atomic B on the Si-terminated hexagonal MoSi2(10-11) surface, 1.4 B atoms/nm², most stable site by rev-vdW-DF2 → height h of B above the top atoms of the bare surface 0.02 Å, minimum B–Si interatomic distance 1.93 Å, minimum B–Mo interatomic distance 2.31 Å, AIM atomic charge q_B -1.68 e
barrier-top configuration for B diffusion into ferromagnetic Ni(100), 1.8 B atoms/nm², between its most stable site on the surface and that up to 2.15 Å deep by rev-vdW-DF2 → height h of B above the top atoms of the bare surface -0.23 Å, minimum B–Ni interatomic distance 1.84 Å, AIM atomic charge q_B 0.06 e, shift in the total slab moment -2.0 Bohr magnetons
atomic B on the TiN(100) surface, 1.4 B atoms/nm², most stable site by rev-vdW-DF2 → height h of B above the top atoms of the bare surface 1.26 Å, minimum B–N interatomic distance 1.37 Å, AIM atomic charge q_B 0.49 e
B adsorbed on Si/Ti-terminated TiSi(210), axes b < c < a, 1.0 B atoms/nm², most stable site by rev-vdW-DF2 → height h of B above the top atoms of the bare surface 0.52 Å, minimum B–Si interatomic distance 2.04 Å, minimum B–Ti interatomic distance 2.10 Å, AIM atomic charge q_B -1.30 e